Computed values

transition-state theory on r²SCAN+rVV10 (no better than guessing on published processes) predicts that the initial uptake of Hf(NO3)4 after the inhibitor acetic acid (100 Pa; a layer with a one-molecule gap in each cell wherever it stays) on bare Cu(111) versus amorphous SiO2 with 4.1 OH per nm² (precursor at 10 Pa) (remark: this method missed its lab check on sticking probabilities; first steps on ideal surfaces, not a film's selectivity; one patch of a glass that a learned potential made; the limits are for a further step that takes 1 s or no time; the slab has a lower form; this approach missed its lab check on selectivity; uptake on Cu(111) is rough) has a lower limit of the common logarithm of the Cu(111)-to-SiO₂ uptake-rate ratio at 150 °C of 0.0 and an upper limit of log10 of the uptake rate on Cu(111) over that on SiO₂ at 150 °C of 1.2.